Calculated properties

Calculations on BaPd4Si12 (Im-3) with DFT (r2SCAN) yield a Ba 5d partial density of states at the Fermi level per eV per Ba atom of 0.30, a Pd 4d partial density of states at the Fermi level per eV per Pd atom of 0.11 and a Si 3p partial density of states at the Fermi level per eV per Si atom of 0.56.
With r2SCAN+U+rVV10, we obtain for RbV2Br8 (P-1) a V 3d partial density of states at the Fermi level per eV per V atom of 1.43 and a Br 4p partial density of states at the Fermi level per eV per Br atom of 0.27.
Calculations on orthorhombic Pt2P (Cmc2_1) with DFT (r2SCAN) yield a Pt 5d partial density of states at the Fermi level per eV per Pt atom of 0.18 and a P 3p partial density of states at the Fermi level per eV per P atom of 0.25.
With DFT (r2SCAN), we obtain for Sc2HfN3 (P-3m1) a Sc 3d partial density of states at the Fermi level per eV per Sc atom of 0.25, a Hf 5d partial density of states at the Fermi level per eV per Hf atom of 0.34 and a N 2p partial density of states at the Fermi level per eV per N atom of 0.061.
Calculations on orthorhombic Rh3YSi2 (Imma) with DFT (r2SCAN) yield an Y 4d partial density of states at the Fermi level per eV per Y atom of 0.23, a Rh 4d partial density of states at the Fermi level per eV per Rh atom of 0.13 and a Si 3p partial density of states at the Fermi level per eV per Si atom of 0.10.
Calculations on monoclinic SnAu2Ag4 (C2/m) with DFT (r2SCAN) yield an Ag 4d partial density of states at the Fermi level per eV per Ag atom of 0.037, an Au 5d partial density of states at the Fermi level per eV per Au atom of 0.054, a Sn 5s partial density of states at the Fermi level per eV per Sn atom of 0.087 and a Sn 5p partial density of states at the Fermi level per eV per Sn atom of 0.37.
With DFT (r2SCAN), we obtain for SrPd2Sn (Pnma) a Sr 4d partial density of states at the Fermi level per eV per Sr atom of 0.34, a Pd 4d partial density of states at the Fermi level per eV per Pd atom of 0.23, a Sn 5s partial density of states at the Fermi level per eV per Sn atom of 0.038 and a Sn 5p partial density of states at the Fermi level per eV per Sn atom of 0.68.
With DFT (r2SCAN), we obtain for cubic FeMgSc4 (F-43m) a Sc 3d partial density of states at the Fermi level per eV per Sc atom of 0.98 and a Fe 3d partial density of states at the Fermi level per eV per Fe atom of 0.62.
With DFT (r2SCAN), we obtain for La2Ru2Al3 (C2/m) a La 5d partial density of states at the Fermi level per eV per La atom of 0.54, a La 4f partial density of states at the Fermi level per eV per La atom of 0.070, a Ru 4d partial density of states at the Fermi level per eV per Ru atom of 0.58 and an Al 3p partial density of states at the Fermi level per eV per Al atom of 0.33.
Calculations on tetragonal ZnCo4Ge6 (I-42m) with DFT (r2SCAN) yield a Co 3d partial density of states at the Fermi level per eV per Co atom of 0.37, a Zn 3d partial density of states at the Fermi level per eV per Zn atom of 0.004, a Ge 4s partial density of states at the Fermi level per eV per Ge atom of 0.021 and a Ge 4p partial density of states at the Fermi level per eV per Ge atom of 0.12.
Calculations on Ba6Au2N (P21/c) with DFT (r2SCAN) yield a Ba 5d partial density of states at the Fermi level per eV per Ba atom of 0.78, an Au 5d partial density of states at the Fermi level per eV per Au atom of 0.040 and a N 2p partial density of states at the Fermi level per eV per N atom of 0.15.
With DFT (r2SCAN), we obtain for SiB6 (R-3m) a Si 3p partial density of states at the Fermi level per eV per Si atom of 0.52 and a B 2p partial density of states at the Fermi level per eV per B atom of 0.16.
With DFT (r2SCAN), we obtain for monoclinic Ag2CuCa8 (Cm) a Ca 3d partial density of states at the Fermi level per eV per Ca atom of 0.66, a Cu 3d partial density of states at the Fermi level per eV per Cu atom of 0.049 and an Ag 4d partial density of states at the Fermi level per eV per Ag atom of 0.028.
Calculations on monoclinic La5PTe5 (C2/m) with r2SCAN+rVV10 yield a La 5d partial density of states at the Fermi level per eV per La atom of 0.70, a La 4f partial density of states at the Fermi level per eV per La atom of 0.090, a P 3p partial density of states at the Fermi level per eV per P atom of 0.049, a Te 5s partial density of states at the Fermi level per eV per Te atom of 0.001 and a Te 5p partial density of states at the Fermi level per eV per Te atom of 0.054.
Calculations on tetragonal Ga4In4Mg (I4/mmm) with DFT (r2SCAN) yield an In 5s partial density of states at the Fermi level per eV per In atom of 0.13, an In 5p partial density of states at the Fermi level per eV per In atom of 0.24, a Ga 4s partial density of states at the Fermi level per eV per Ga atom of 0.11 and a Ga 4p partial density of states at the Fermi level per eV per Ga atom of 0.27.
With r2SCAN+U, we obtain for monoclinic Cu4AgF8 (C2/m) an Ag 4d partial density of states at the Fermi level per eV per Ag atom of 0.056, a Cu 3d partial density of states at the Fermi level per eV per Cu atom of 2.36 and a F 2p partial density of states at the Fermi level per eV per F atom of 0.23.